Computed values

TaCl3 (C2/m) / optB86b-vdW / spin moment of Ta: 0.00 μB
TaMn2 (P63/mmc) / r²SCAN+D3 / spin moment of Ta: 0.01 μB / spin moment of Mn: 2.64 μB
hexagonal Laves phase Fe₂Ta / RPBE / spin moment of Ta: 0.14 μB / spin moment of Fe: 1.74 μB